When FeBiF6 (R-3) is calculated with r2SCAN+U, the Néel temperature is 14 K, the mean-field ordering temperature is 18 K, the Curie–Weiss temperature is -27 K, the magnon bandwidth is 2.3 meV, the maximum spin-wave velocity is 1.6 km s⁻¹ and the slowest spin-wave velocity vsw is 1.2 km s⁻¹.